Calculated properties

| Compound | Case | Theory | Remark | Result |
|---|---|---|---|---|
| clean Si(111)-2×2 with adatoms | band of the Si-Cl stretch of Cl bonded to Si (2 modes per cell) at the reacting site after the step SiH2Cl2(g) → SiH2Cl* + Cl* (at an adatom and the nearest rest atom (bare Si and bare Si)), 1.5 nm² cell | r²SCAN+rVV10 | the product may have lower forms | harmonic vibrational frequency of the band's lowest mode 530 cm⁻¹; highest harmonic normal-mode frequency within the band 540 cm⁻¹; harmonic vibrational frequency for an electric field normal to the surface 539 cm⁻¹; harmonic frequency for in-plane polarization 530 cm⁻¹ |
| amorphous SiO2 slab bearing 4.1 OH per square nanometer of surface | band of the bend of CH bonded to two C and Hf (the 4th highest in wavenumber of 5 such; 2 modes per cell) at the reacting site before the step O-H* + O-Hf(C5H5)(NMe2)2* → (O)2Hf(C5H5)(NMe2)* + HNMe2 (earlier: HfCp(NMe2)3 binds at O-H and loses NMe2 as HNMe2), 1.5 nm² cell | r²SCAN+rVV10 | such values missed their lab check in r2SCAN+rVV10; one small patch, and a learned potential made the glass | harmonic vibrational frequency of the band's lowest mode 907 cm⁻¹; highest harmonic normal-mode frequency within the band 920 cm⁻¹ |
| hydroxylated (0001) surface of α-Al2O3 at OH coverages of 5.1 nm⁻² (terminal) and 5.1 nm⁻² (bridging) | band of the bend of OH bonded to three Al (the higher in wavenumber of 2 such; 7 modes per cell), 1.4 nm² cell | r²SCAN+rVV10 | such values missed their lab check in r2SCAN+rVV10 | harmonic vibrational frequency of the band's lowest mode 1072 cm⁻¹; highest harmonic normal-mode frequency within the band 1081 cm⁻¹ |
| H-passivated Ge(100)-2×1 surface made up of H–Ge–Ge–H dimers | band of the symmetric N-C stretch of CH3 bonded to N (mixed with the rock of CH3 bonded to N; 3 modes per cell) at the reacting site after the step Ge-H* + Hf(NMe2)4 → Ge-Hf(NMe2)3* + HNMe2, 1.3 nm² cell | r²SCAN+rVV10 | the product may have lower forms | harmonic vibrational frequency of the band's lowest mode 953 cm⁻¹; highest harmonic normal-mode frequency within the band 972 cm⁻¹; harmonic vibrational frequency for an electric field normal to the surface 964 cm⁻¹; harmonic frequency for in-plane polarization 958 cm⁻¹ |
| amorphous Si3N4 with 4.3 F and 4.3 NH per nm² | band of the bend of NH bonded to two Si (mixed with the antisymmetric Si-N stretch of NH bonded to two Si; the higher in wavenumber of 2 such; 4 modes per cell), 1.2 nm² cell | r²SCAN+rVV10 | such values missed their lab check in r2SCAN+rVV10; one small patch, and a learned potential made the glass | harmonic vibrational frequency of the band's lowest mode 1080 cm⁻¹; highest harmonic normal-mode frequency within the band 1150 cm⁻¹; harmonic vibrational frequency for an electric field normal to the surface 1131 cm⁻¹; harmonic frequency for in-plane polarization 1113 cm⁻¹ |
| GaN(0001) slab with its topmost Ga atoms present as 75% Ga–OH and 25% Ga–H2O | band of the Ga-O stretch of OH2 bonded to Ga (mixed with the torsion of OH bonded to Ga; 3 modes per cell), 1.0 nm² cell | r²SCAN+rVV10 | the slab has an unscreened polarization field | harmonic vibrational frequency of the band's lowest mode 473 cm⁻¹; highest harmonic normal-mode frequency within the band 489 cm⁻¹ |
| AlN(10-10), with one NH2 on each top Al and one H on each top N | band of the antisymmetric N-H stretch of weakly hydrogen-bonded NH2 bonded to Al (6 modes per cell) at the reacting site before the step N-H* + MoO2Cl2 → N-MoO2Cl* + HCl, 0.9 nm² cell | r²SCAN+rVV10 | - | harmonic vibrational frequency of the band's lowest mode 3554 cm⁻¹; highest harmonic normal-mode frequency within the band 3558 cm⁻¹ |
| clean Ru(0001) surface | band of the symmetric N-C stretch of CH3 bonded to N (mixed with the rock of CH3 bonded to N; 4 modes per cell) at the reacting site after the step Hf(NMe2)4 → Hf(NMe2)3* + NMe2*, 1.0 nm² cell | r²SCAN+rVV10 | such values missed their lab check in r2SCAN+rVV10; the product may have lower forms | harmonic vibrational frequency of the band's lowest mode 918 cm⁻¹; highest harmonic normal-mode frequency within the band 960 cm⁻¹ |